ferroelectric o-phase (Pca21) ZrO2 (111) layer between two grounded Ru (0001) contacts, 6 cation planes thick, hcp Ru strained to fit the film, abrupt single-domain model, polarization counted from cubic fluorite, with 1/2 O added for each outermost cation at its top interface, polarized away from the top interface | r2SCAN+rVV10 (remark: the same calculation in HSE06 missed its lab check) | Schottky barrier for electrons Φ_Bn (P away from the contact): 2.12 eV | electron barrier Φ_e at the interface with positive bound polarization charge: 1.90 eV | E_F − E_V at the interface that the polarisation points away from: 2.26 eV | Φ_p (P pointing toward the interface): 2.47 eV
CoSi2(001)/Pca2_1-Hf0.5Zr0.5O2(001)/CoSi2(001) junction in short circuit with Si termination of both electrodes, 8 cation planes thick, ordered alloy, fluorite-type CoSi2 strained to fit the film, abrupt single-domain model, polarization counted from cubic fluorite, with 1/2 O added and 1/2 H added for each outermost cation at its top interface, polarized toward the top interface | LDA on r2SCAN+rVV10 geometries (remark: the same calculation in HSE06 missed its lab check; the electrode is strained by up to 5.1%; an electrode reconstructed; electrons in the film probably pin an interface's barrier) | Schottky barrier for electrons Φ_Bn (P away from the contact): 1.09 eV | electron barrier Φ_e at the interface with positive bound polarization charge: 0.34 eV | E_F − E_V at the interface that the polarisation points away from: 2.87 eV | Φ_p (P pointing toward the interface): 3.62 eV
short-circuited Ir(111)/Hf0.5Zr0.5O2(111)/Ir(111) capacitor with the film in the ferroelectric Pca2_1 phase, 6 cation planes thick, ordered alloy, fcc Ir strained to fit the film, abrupt single-domain model, polarization counted from cubic fluorite, with 1/2 O added for each outermost cation at its top interface, polarized toward the top interface | HSE06 band edges on the r2SCAN+rVV10 line-up (remark: this method missed its lab check) | Schottky barrier for electrons Φ_Bn (P away from the contact): 2.62 eV | electron barrier Φ_e at the interface with positive bound polarization charge: 3.06 eV | E_F − E_V at the interface that the polarisation points away from: 3.14 eV | Φ_p (P pointing toward the interface): 2.70 eV
a shorted capacitor of wurtzite ZnO (0001) between N-ended TiN(111) electrodes, 8 cation planes thick, rock-salt TiN strained to fit the film, single domain | PBEsol with a finer k-mesh on r2SCAN+rVV10 geometries (remark: the same calculation in HSE06 missed its lab check; an electrode reconstructed; an interface reacted; a band edge may be pinned at the Fermi level) | Schottky barrier for electrons Φ_Bn (P away from the contact): 0.36 eV | electron barrier Φ_e at the interface with positive bound polarization charge: 0.06 eV | E_F − E_V at the interface that the polarisation points away from: 0.35 eV | Φ_p (P pointing toward the interface): 0.65 eV
wurtzite Zn0.67Mg0.33O(0001) film sandwiched between C-terminated TaC(111) electrodes under short-circuit conditions, 8-cation-layer film, minority cations ordered in zigzag chains, NaCl-type TaC electrodes strained to the film's lattice, monodomain, sharp interfaces | LDA on r2SCAN+rVV10 geometries (remark: the same calculation in HSE06 missed its lab check; a band edge is near the Fermi level in r2SCAN+rVV10, so carriers may spill into the film) | Schottky barrier for electrons Φ_Bn (P away from the contact): -0.97 eV | electron barrier Φ_e at the interface with positive bound polarization charge: 0.71 eV | E_F − E_V at the interface that the polarisation points away from: 2.60 eV | Φ_p (P pointing toward the interface): 0.92 eV
polar Pca2_1 HfO2(001) slab between the Ti faces of two TiN(111) electrodes shorted together, 8 cation planes thick, rock-salt TiN strained to fit the film, abrupt single-domain model, polarization counted from cubic fluorite, with 1 O added for each outermost cation at its top interface, polarized away from the top interface | RPBE on r2SCAN+rVV10 geometries (remark: the same calculation in HSE06 missed its lab check) | Schottky barrier for electrons Φ_Bn (P away from the contact): 1.44 eV | electron barrier Φ_e at the interface with positive bound polarization charge: 1.22 eV | E_F − E_V at the interface that the polarisation points away from: 3.11 eV | Φ_p (P pointing toward the interface): 3.33 eV
a shorted capacitor of polar (Pca21) Hf0.5Zr0.5O2 (001) between Ti-ended TiB2(0001) electrodes, 8 cation planes thick, ordered alloy, AlB2-type TiB2 strained to fit the film, abrupt single-domain model, polarization counted from cubic fluorite | TASK on r2SCAN+rVV10 geometries (remark: the same calculation in HSE06 missed its lab check; a band edge is near the Fermi level in r2SCAN+rVV10, so carriers may spill into the film; electrons in the film probably pin an interface's barrier) | electron barrier Φ_e at the interface with positive bound polarization charge: 0.02 eV
a shorted capacitor of polar (Pca21) Hf0.5Zr0.5O2 (111) between Ru(0001) electrodes, 6 cation planes thick, ordered alloy, hcp Ru strained to fit the film, abrupt single-domain model, polarization counted from cubic fluorite, with Al in place of the metal of the electrode's first plane at its top interface, polarized away from the top interface | HSE06 band edges on the r2SCAN+rVV10 line-up (remark: this method missed its lab check) | Schottky barrier for electrons Φ_Bn (P away from the contact): 1.61 eV | electron barrier Φ_e at the interface with positive bound polarization charge: 2.45 eV | E_F − E_V at the interface that the polarisation points away from: 4.14 eV | Φ_p (P pointing toward the interface): 3.30 eV
IrAl(001)/PbZr0.5Ti0.5O3(001)/IrAl(001) capacitor (P4mm film, Ir-terminated electrodes) under short-circuit boundary conditions, 16 cation planes thick, ending in (Zr,Ti)O2 below and PbO above, ordered alloy, CsCl-type IrAl strained to fit the film, abrupt single-domain model, polarized away from the top interface | TASK on r2SCAN+rVV10 geometries (remark: the same calculation in HSE06 missed its lab check; the electrode is strained by up to 5.7%; carriers spilled into the film in r2SCAN+rVV10, so barriers and fields reflect a pinned band edge, not the interface) | Schottky barrier for electrons Φ_Bn (P away from the contact): 1.53 eV | electron barrier Φ_e at the interface with positive bound polarization charge: -0.14 eV | E_F − E_V at the interface that the polarisation points away from: 1.89 eV | Φ_p (P pointing toward the interface): 3.56 eV
short-circuited Pt(111)/Hf0.5Zr0.5O2(111)/Pt(111) capacitor with the film in the ferroelectric Pca2_1 phase, 6 cation planes thick, ordered alloy, fcc Pt strained to fit the film, abrupt single-domain model, polarization counted from cubic fluorite, with 1/2 O added for each outermost cation at its top interface, polarized away from the top interface | RPBE on r2SCAN+rVV10 geometries (remark: the same calculation in HSE06 missed its lab check; an electrode reconstructed) | Schottky barrier for electrons Φ_Bn (P away from the contact): 2.88 eV | electron barrier Φ_e at the interface with positive bound polarization charge: 2.19 eV | E_F − E_V at the interface that the polarisation points away from: 1.23 eV | Φ_p (P pointing toward the interface): 1.92 eV
ferroelectric o-phase (Pca21) ZrO2 (001) layer between two grounded W (110) contacts, monodomain film of 10 cation layers, body-centered cubic tungsten strained to match it, abrupt interfaces, cubic fluorite as the nonpolar reference | TASK on r2SCAN+rVV10 geometries (remark: the same calculation in HSE06 missed its lab check) | Schottky barrier for electrons Φ_Bn (P away from the contact): 1.92 eV | electron barrier Φ_e at the interface with positive bound polarization charge: 2.25 eV | E_F − E_V at the interface that the polarisation points away from: 3.19 eV | Φ_p (P pointing toward the interface): 2.87 eV
short-circuited Ru(0001)/wurtzite AlN(0001)/Ru(0001) capacitor, 8 cation planes thick, hcp Ru strained to fit the film, abrupt single-domain model, with 1/3 H added for each outermost cation at its top interface, polarized toward the top interface | PBEsol with a finer k-mesh on r2SCAN+rVV10 geometries (remark: the same calculation in HSE06 missed its lab check) | Schottky barrier for electrons Φ_Bn (P away from the contact): 2.50 eV | electron barrier Φ_e at the interface with positive bound polarization charge: 2.61 eV | E_F − E_V at the interface that the polarisation points away from: 1.72 eV | Φ_p (P pointing toward the interface): 1.61 eV
short-circuited Cr/PbZr0.5Ti0.5O3/Cr heterostructure (tetragonal P4mm film, all layers (001)-oriented), 17 cation planes thick, ending in PbO, ordered alloy, bcc Cr strained to fit the film, abrupt single-domain model | spin-polarized r2SCAN+rVV10 on geometries relaxed without spin (remark: the same calculation in HSE06 missed its lab check; sensitive to spin; a band edge is near the Fermi level in r2SCAN+rVV10, so carriers may spill into the film; electrons in the film probably pin an interface's barrier) | Schottky barrier for electrons Φ_Bn (P away from the contact): 0.24 eV | electron barrier Φ_e at the interface with positive bound polarization charge: 0.40 eV | E_F − E_V at the interface that the polarisation points away from: 2.56 eV | Φ_p (P pointing toward the interface): 2.41 eV
wurtzite Al0.67Sc0.33N(0001) film sandwiched between Ti-terminated TiN(111) electrodes under short-circuit conditions, 8 cation planes thick, ordered alloy with zigzag chains of the rarer cation, rock-salt TiN strained to fit the film, single domain, with Mg in place of all the outermost cations at its top interface, polarized toward the top interface | HSE06 band edges on the r2SCAN+rVV10 line-up (remark: this method missed its lab check; the electrode is strained by up to 5.6%; an interface reacted) | Schottky barrier for electrons Φ_Bn (P away from the contact): 0.87 eV | electron barrier Φ_e at the interface with positive bound polarization charge: 1.58 eV | E_F − E_V at the interface that the polarisation points away from: 3.29 eV | Φ_p (P pointing toward the interface): 2.58 eV
a shorted capacitor of wurtzite GaN (0001) between NiO2-ended LaNiO3(001) electrodes, 8 cation planes thick, cubic perovskite LaNiO3 strained to fit the film, single domain | spin-polarized r2SCAN+rVV10 on geometries relaxed without spin (remark: the same calculation in HSE06 missed its lab check; an electrode reconstructed; an interface reacted; sensitive to spin; in GaN, electron barriers came out too high and hole barriers too low) | Schottky barrier for electrons Φ_Bn (P away from the contact): 1.20 eV | electron barrier Φ_e at the interface with positive bound polarization charge: 0.88 eV | E_F − E_V at the interface that the polarisation points away from: 1.12 eV | Φ_p (P pointing toward the interface): 1.45 eV
polar Pca2_1 Hf0.5Zr0.5O2(001) slab between the Ti faces of two TiN(111) electrodes shorted together, 8 cation planes thick, ordered alloy, rock-salt TiN strained to fit the film, abrupt single-domain model, polarization counted from cubic fluorite, with Ta in place of all the outermost cations and 1/2 O added for each outermost cation at its top interface, polarized toward the top interface | PBEsol with a finer k-mesh on r2SCAN+rVV10 geometries (remark: the same calculation in HSE06 missed its lab check) | Schottky barrier for electrons Φ_Bn (P away from the contact): 0.75 eV | electron barrier Φ_e at the interface with positive bound polarization charge: 0.98 eV | E_F − E_V at the interface that the polarisation points away from: 3.29 eV | Φ_p (P pointing toward the interface): 3.06 eV
wurtzite Zn0.67Mg0.33O(0001) film sandwiched between Hf-terminated HfN(111) electrodes under short-circuit conditions, thickness: 8 cation planes, alloy ordering: zigzag chains of the minority cation, electrodes: B1 HfN strained to the film, domain state: single | r2SCAN+rVV10 (remark: the same calculation in HSE06 missed its lab check; an interface reacted; carriers spilled into the film in r2SCAN+rVV10, so barriers and fields reflect a pinned band edge, not the interface) | Schottky barrier for electrons Φ_Bn (P away from the contact): -0.14 eV | electron barrier Φ_e at the interface with positive bound polarization charge: -1.02 eV | E_F − E_V at the interface that the polarisation points away from: 2.29 eV | Φ_p (P pointing toward the interface): 3.18 eV
W(110)/wz-Al0.67Sc0.33N(0001)/W(110) heterostructure under short-circuit conditions, 8 cation planes thick, ordered alloy with zigzag chains of the rarer cation, bcc W strained to fit the film, abrupt single-domain model, with 1/3 N removed for each outermost cation at its top interface, polarized away from the top interface | RPBE on r2SCAN+rVV10 geometries (remark: the same calculation in HSE06 missed its lab check) | Schottky barrier for electrons Φ_Bn (P away from the contact): 0.84 eV | electron barrier Φ_e at the interface with positive bound polarization charge: 1.32 eV | E_F − E_V at the interface that the polarisation points away from: 2.15 eV | Φ_p (P pointing toward the interface): 1.66 eV
ferroelectric o-phase (Pca21) HfO2 (001) layer between two grounded Mo (110) contacts, 8 cation planes thick, bcc Mo strained to fit the film, abrupt single-domain model, polarization counted from cubic fluorite, with 1/2 O added for each outermost cation at its top interface, polarized away from the top interface | TASK on r2SCAN+rVV10 geometries (remark: the same calculation in HSE06 missed its lab check) | Schottky barrier for electrons Φ_Bn (P away from the contact): 2.24 eV | electron barrier Φ_e at the interface with positive bound polarization charge: 2.88 eV | E_F − E_V at the interface that the polarisation points away from: 3.62 eV | Φ_p (P pointing toward the interface): 2.99 eV
a shorted capacitor of wurtzite Al0.67Sc0.33N (0001) on Pt(111) and under Nb-ended NbN(111), 8 cation planes thick, ordered alloy with zigzag chains of the rarer cation, fcc Pt and rock-salt NbN strained to fit the film, abrupt single-domain model, polarized toward the top interface | RPBE on r2SCAN+rVV10 geometries (remark: the same calculation in HSE06 missed its lab check; the top electrode is strained by up to 5.0%; a band edge is near the Fermi level in r2SCAN+rVV10, so carriers may spill into the film) | Schottky barrier for electrons Φ_Bn (P away from the contact): 1.40 eV | electron barrier Φ_e at the interface with positive bound polarization charge: 0.15 eV | E_F − E_V at the interface that the polarisation points away from: 1.17 eV | Φ_p (P pointing toward the interface): 2.42 eV
shorted MIM capacitor with a monoclinic (P21/c) ZrO2(001) dielectric and Rh(110) electrodes, 8 cation planes, same lattice as the polar phase, twofold axis a lying along the polar phase's long axis, fcc Rh electrodes strained onto the film, abrupt monodomain | r2SCAN+rVV10 (remark: the same calculation in HSE06 missed its lab check) | Schottky barrier for electrons, averaged over the two electrodes: 1.39 eV | hole barrier height averaged over both interfaces: 2.80 eV
Mo(110)/wz-Al0.67Sc0.33N(0001)/Mo(110) heterostructure under short-circuit conditions, 8 cation planes thick, ordered alloy with zigzag chains of the rarer cation, bcc Mo strained to fit the film, abrupt single-domain model, with Nb in place of the metal of the electrode's first plane at its top interface, polarized toward the top interface | LDA on r2SCAN+rVV10 geometries (remark: the same calculation in HSE06 missed its lab check) | Schottky barrier for electrons Φ_Bn (P away from the contact): 0.78 eV | electron barrier Φ_e at the interface with positive bound polarization charge: 1.04 eV | E_F − E_V at the interface that the polarisation points away from: 2.02 eV | Φ_p (P pointing toward the interface): 1.76 eV
capacitor stack at 0 V (film: wurtzite GaN (0001), both electrodes: Mo-terminated MoN (0001)), 8 cation planes thick, NiAs-type MoN strained to fit the film, single domain | self-consistent HSE06 on r2SCAN+rVV10 geometries (remark: the same calculation in HSE06 missed its lab check; an interface reacted; a band edge is near the Fermi level in r2SCAN+rVV10, so carriers may spill into the film; in GaN, electron barriers came out too high and hole barriers too low; a hybrid is unreliable in the metal) | Schottky barrier for electrons Φ_Bn (P away from the contact): 0.24 eV | electron barrier Φ_e at the interface with positive bound polarization charge: 0.93 eV | E_F − E_V at the interface that the polarisation points away from: 3.00 eV | Φ_p (P pointing toward the interface): 2.30 eV
a shorted capacitor of polar (Pca21) HfO2 (001) between W(110) electrodes, 8 cation planes thick, bcc W strained to fit the film, abrupt single-domain model, polarization counted from cubic fluorite, with 1/2 O removed for each outermost cation at its top interface, polarized away from the top interface | r2SCAN+rVV10 (remark: the same calculation in HSE06 missed its lab check) | Schottky barrier for electrons Φ_Bn (P away from the contact): 1.85 eV | electron barrier Φ_e at the interface with positive bound polarization charge: 2.40 eV | E_F − E_V at the interface that the polarisation points away from: 3.14 eV | Φ_p (P pointing toward the interface): 2.59 eV